How well do first-principles methods describe Zr3Ni20B6 (Fm-3m)?

Lattice constant a: lab: 10.594 Å (Cr23C6 type (tau)) | calculated: DFT-PBE 10.68 Å